Q: What does DFT (r2SCAN) give for a Lu_Nb center (6-fold site) in tetragonal Nb3B2 in P4/mbm (doped with 8.33% lutetium)?
A: The lattice constant a is 6.248 Å, the lattice constant c is 3.317 Å, the mean distance from the doped site to its 6 nearest neighbours is 2.548 Å and the change in volume per atom is 2.001 %.